Simulation summary

Formula  Case  Theory  Result
Ru(0001) with adsorbed Ru(CO)  -  rev-vdW-DF2  net atoms-in-molecules (AIM) charge of the adsorbate -0.25 e; ΔΦ (after minus before adsorption) at one adsorbate per 1.02 nm² -0.06 eV; harmonic ν_max of the adsorbate 1765 cm-1
MoBr₂ on the (110) surface of molybdenum precovered with 23.2 boron atoms per nm²  supercell area of 1.12 nm²  rev-vdW-DF2  net atoms-in-molecules (AIM) charge of the adsorbate 0.35 e; work function shift upon adsorption -0.15 eV; harmonic ν_max of the adsorbate 336 cm-1